Simulation summary

a stepped Al(100) surface with a single Ir adatom at a close-packed step was studied in r²SCAN+rVV10 (remark: the adatom is metastable, as it's lower once it enters or rearranges the surface), where its closest Al contact distance at the base of the step equals 2.34 Å and its magnitude of the Hirshfeld spin moment at the step's foot equals 0.00 μB.